{"compound": "orthorhombic Rb₂Mg₅Sb₄", "space_group": "Cmcm", "method": "r2SCAN+rVV10", "mean Bader charge (Rb) [e]": 0.76, "mean Bader charge (Mg) [e]": 1.54, "mean Bader charge (Sb) [e]": -2.31}
{"compound": "tetragonal K₅LiO₂S", "space_group": "P4/mmm", "method": "r2SCAN+rVV10", "formation energy [eV per atom]": -1.3}
{"compound": "Ca3La3(BO3)5", "space_group": "P63mc", "method": "r2SCAN", "bulk modulus [GPa]": 121}
{"compound": "monoclinic BiCrF₅", "space_group": "C2/c", "method": "r2SCAN+U", "hole mass (along b) [m_e]": 6.5, "hole mass (at 6° from the normal to the bc plane) [m_e]": 19, "hole mass (at 6° from c) [m_e]": 27}
{"compound": "rhombohedral Na₂NbI₆", "space_group": "R-3", "method": "r2SCAN+rVV10", "mean Bader charge (Na) [e]": 0.86, "mean Bader charge (Nb) [e]": 1.68, "mean Bader charge (I) [e]": -0.57}
{"compound": "rhombohedral Bi₂SnTe₄", "space_group": "R-3m", "method": "r2SCAN+rVV10", "distance to the next valence band [eV]": 0.44}
{"compound": "orthorhombic CrCmS₃", "space_group": "Pnma", "method": "HSE06", "calculated least direct gap [eV]": 1.18, "calculated band gap with spin-orbit coupling [eV]": 1.16}
{"compound": "tetragonal Ti₂PdPtCu₂In₂", "space_group": "P-4m2", "method": "r2SCAN", "mean Bader charge (Ti) [e]": 1.44, "mean Bader charge (Pd) [e]": -1.18, "mean Bader charge (Pt) [e]": -1.62, "mean Bader charge (Cu) [e]": -0.37, "mean Bader charge (In) [e]": 0.32}
{"compound": "orthorhombic sodium monouranate", "space_group": "Pbam", "method": "r2SCAN", "elastic constant (C11) [GPa]": 105, "elastic constant (C12) [GPa]": 34.5, "elastic constant (C13) [GPa]": 29.2, "elastic constant (C22) [GPa]": 68.2, "elastic constant (C23) [GPa]": 46.2, "elastic constant (C33) [GPa]": 275}
{"compound": "monoclinic BaMg₉In₃", "space_group": "C2/m", "method": "r2SCAN", "elastic constant (C46) [GPa]": 0.6}
{"compound": "orthorhombic copper diphosphide", "space_group": "Pna2₁", "method": "r2SCAN", "plasma frequency [eV]": 2.65, "rms Fermi velocity [×10⁵ m/s]": 3.73, "resistivity times mean free path [×10⁻¹⁶ Ω m²]": 27.1, "lowest plasma frequency [eV]": 2.43, "highest plasma frequency [eV]": 3.04, "resistivity times mean free path along best axis [×10⁻¹⁶ Ω m²]": 21.9}
{"compound": "rhombohedral CaLa₂Rh₉", "space_group": "R-3m", "method": "r2SCAN", "reflectance (450 nm) [%]": 58, "reflectance (550 nm) [%]": 63, "reflectance (633 nm) [%]": 64, "reflectance (650 nm) [%]": 64}